| Crystal | Case | Functional | Quadrupole coupling eQVzz/h of ¹¹B [MHz] | Net spin on the atom (in its Voronoi cell) [electrons] |
|---|---|---|---|---|
| h-BN | O-on-N substitution next to antisite N on the B sublattice, at the measured lattice, charge 0, spin 1/2, about Cs symmetry, nucleus: B with 3 N at 1.44 to 1.45 Å, 3.12 Å from the atom with the most spin, mean of 2 alike | r2SCAN on HSE06 geometries | 3.75 | 0.000 |